Crystal, Symmetry, System, Theory, Remark, Result
orthorhombic ZrPtGe, Pnma, "(010) slab, 7.9 Å slab", r2SCAN+D3(BJ)-ATM, -, γ_surf 2.35 J m⁻²
scheelite-type SrMoO4, -, "Cd-on-Mo substitution, 1 of 4 replaced", HSE06, -, calculated energy gap between occupied and unoccupied states 3.099 eV; net spin magnetic moment per cell 4 μ_B; largest single-site spin moment (m_max) 0.739 μ_B
tetragonal NiGa4Al, I4/mcm, -, r²SCAN, -, unit-cell edge length a 6.221 angstrom; c-axis length 9.645 angstrom
trigonal CsYCdBr6, P312, "(11-20) slab, 7.2 Å slab", SOGGA, -, electron affinity (EA) 3.26 eV
monoclinic GdCoBC, Cc, -, PET-OMat-S (machine-learned potential), -, incompressibility 148 GPa
orthorhombic Cd2HgTe3, Pmn21, "(100) slab, 6.9 Å slab", PBEsol, -, γ_surf 0.25 J m⁻²
hexagonal La2PdAgGe2, P-6m2, -, HSE06, doubtful: it includes the strain energy of another functional's geometry, formation energy from the elements -0.89 eV per atom
hexagonal CoPdNi2, P-6m2, "Zn-on-Pd substitution, 1 of 9 replaced", MACE-MPA-0 (machine-learned potential), -, ΔE_sub -1.00 eV